Simulation summary

Ga5PSb4 (R3m) / HSE06 / formation energy: -0.2 eV per atom
Y2CN2O2 (P6_3/mmc), +1.5% uniaxial strain along [0001] / HSE06 / theoretical bandgap energy: 5.2 eV
ZnSn3O4 (Pmm2) / r2SCAN / directional harmonic mean hole mass ⟨1/m_h*⟩⁻¹: 0.531 m₀
ZnCdO2 (P-6m2) / HSE12s / theoretical bandgap energy: 1.5 eV
Cs2NaCdF6 (Fm-3m), +2.4% biaxial strain in the (001) plane / PET-MAD-S 1.6 (machine-learned potential) / lowest optical phonon frequency at Γ (imaginary shown as negative): 64.91 cm⁻¹
Z-phase TaCrN (P4/nmm) / PBEsol / single-crystal elastic constant C33: 552.9 GPa / single-crystal elastic constant C44: 137.5 GPa / Poisson's ratio (Voigt–Reuss–Hill average): 0.258 / polycrystalline longitudinal sound velocity: 6.754 km s⁻¹ / polycrystalline transverse sound velocity: 3.859 km s⁻¹ / θ_D from elastic constants: 576.4 K
Pd7Cd (Fm-3m), -1.2% uniaxial strain along [110] / GFN1-xTB (tight binding) / ΔE vs. the undeformed cell: 0.310 meV atom⁻¹ / uniaxial stress (+ tensile, − compressive): -0.763 GPa
LiSrP (P-6m2), +1.2% biaxial strain in the (11-20) plane / PBEsol / volume per atom: 22 Å^3/atom
TaW2N3 (R32) / SOGGA / K_0: 399 GPa
IrPt2Al2 (P-3m1), at 20 GPa / PET-OMAD-S (machine-learned potential) (remark: without LO-TO splitting) / highest-frequency Γ mode without LO–TO splitting: 424 cm⁻¹
ruthenium / rev-vdW-DF2 (remark: doubtful: the k-mesh, or the interpolation on it, may be too coarse) / lowest optical phonon frequency at Γ (imaginary shown as negative): 195.8 cm⁻¹
Rb2CaCl4 (I4/mmm) / PET-MAD-S 1.6 (machine-learned potential) / volume per atom: 34 Å^3/atom